Computed values

Compound & Symmetry & Method & N(EF) [per eV per atom] \\
\hline
gallium zirconium sulfide (GaZrS) & P4/nmm & r²SCAN & 0.40 \\
iron cobalt indium nitride (Fe₂CoInN) & P4/mmm & r²SCAN & 0.44 \\
barium platinum gallium antimonide (Ba₂Pt₄GaSb₃) & P4̄m2 & r²SCAN & 0.55 \\
Ga₃PdRhSc₃Ge & P6̄ & r²SCAN & 0.44 \\
intermetallic Mg₁₄VZn & P6̄m2 & r²SCAN & 0.33 \\
magnesium palladium antimonide (Mg₄PdSb) & C2/c & r²SCAN & 0.27 \\
Sc₆PS₂ & C2/m & r²SCAN & 0.57 \\
hafnium tin antimonide (Hf₅SnSb₂) & I4/mcm & r²SCAN & 0.58 \\
Ba5CaAu4 & C2/m & r²SCAN & 0.65 \\
BaIr12B6 & R-3m & r²SCAN & 0.69 \\
Ba2Pt3AgSb4 & P-4m2 & r2SCAN+rVV10 & 0.46 \\
intermetallic LaRhBi₂ & P4/nmm & r2SCAN+rVV10 & 0.57 \\
lanthanum indium oxide (La₆In₂O) & Fm3̄m & r²SCAN & 0.77 \\
intermetallic BaAu₃Sn & I4mm & r²SCAN & 0.48 \\
intermetallic YTiCo & P4/nmm & r²SCAN & 1.34 \\
CeCuGeH & P-3m1 & r²SCAN & 0.64 \\
thorium iron boride (Th₂FeB₁₀) & Pbam & r²SCAN & 0.22 \\
magnesium cobalt chromium oxide (Mg₁₄CoCrO₁₆) & Pmmm & r2SCAN+U & 0.050 \\
intermetallic Ca₂La₂Co & P4/mmm & r²SCAN & 0.88 \\
intermetallic Sr₂Au₃In₄Bi & P4̄m2 & r²SCAN & 0.32 \\
intermetallic Sc₄MgAu₅ & P4/mmm & r²SCAN & 0.56 \\
Sc₇Ge₂Te₂ & Imm2 & r²SCAN & 0.55 \\
CrVGeC & P3̄m1 & r²SCAN & 0.51 \\
intermetallic HfPdAu & C2/m & r²SCAN & 0.31 \\